Simulation summary

[r²SCAN+rVV10] F adsorbed on clean Ru(10-10), coverage 17.4 nm⁻², A = 0.92 nm² per surface cell (remark: a rebuilt layer, which a real surface needn't reach; its electronic state is in doubt; r2SCAN+rVV10's magnetism here may be an artefact): ⟨q_Bader⟩, added F, CN_Ru = 2 = -0.58 e, average F–Ru bond length of added F bonded to 2 Ru = 2.066 Å
[r²SCAN+rVV10] diamond(100)-(2×1) surface with H on both atoms of every dimer, one each, following adsorption of 2.0 HF per nm², A = 1.01 nm² per surface cell (remark: a rebuilt layer, which a real surface needn't reach): ⟨q_Bader⟩, added H, CN_F = 1 = 0.74 e, average H–F bond length of added H bonded to 1 F = 0.937 Å
[r²SCAN+rVV10] initially bare rutile GeO2(110), after adsorbing 2.8 HCl per nm², 1.07 nm² cell (remark: sensitive to the slab's thickness): ⟨q_Bader⟩, added H, CN_O = 1 = 0.64 e, average H–O bond length of added H bonded to 1 O = 0.985 Å